Computed values

We ran MS2 on MgAuGa (P-62m, #189) (+1% biaxial strain in the (11-20) plane) and found that its mean density of states in a window of roughly ±0.2 eV centred on E_F is 0.298 states/eV per atom.
We ran DFT-PBE on FeCoPtNi (Pmm2, #25) and found that its mean density of states in a window of roughly ±0.2 eV centred on E_F is 0.992 states/eV per atom, its average Fermi velocity is 2.835 10⁵ m/s, its near-E_F spin polarization is -60.86 % and its largest on-site spin moment is 2.754 μB.
We ran DFT-r2SCAN on Ni2CuSn (Amm2, #38) (at 4.5 GPa) and found that its mean density of states in a window of roughly ±0.2 eV centred on E_F is 0.560 states/eV per atom.
We ran DFT-r2SCAN on Co2NiSi6 (I4/mmm, #139) (+2% uniaxial strain along [100], other dimensions held) and found that its mean density of states in a window of roughly ±0.2 eV centred on E_F is 0.230 states/eV per atom, its E_strained − E_unstrained is 5.077 meV per atom and its uniaxial stress σ (positive in tension) is 6.242 GPa.